DFT results

Q: What does PET-OMat-S (machine-learned potential) give for monoclinic hafnium(IV) oxide (+2% biaxial strain parallel to (010), zero out-of-plane strain)?
A: The energy relative to the unstrained cell is 12.39 meV/atom and the mean in-plane stress, positive in tension is 8.139 GPa.

Task: estimate the DFT (r2SCAN) result for t-zirconium(IV) oxide ([100], [001] shear strain component = +3%).
Answer: energy relative to the unstrained cell 0.857 meV/atom and shear stress 0.793 GPa

Q: What does DFT-PBEsol give for HgGa4Sb4Te in #160 (+2% uniaxial deformation along [11-20], cell otherwise fixed)?
A: The energy relative to the unstrained cell is 3.056 meV/atom and the uniaxial stress, positive in tension is 1.631 GPa.

Task: estimate the r2SCAN+D3(BJ) result for ordered Mg0.2Hg0.8Se0.8Te0.2 in #119 ((001)-plane biaxial strain: +3.6%).
Answer: energy relative to the unstrained cell 7.941 meV/atom and mean in-plane stress, positive in tension 1.150 GPa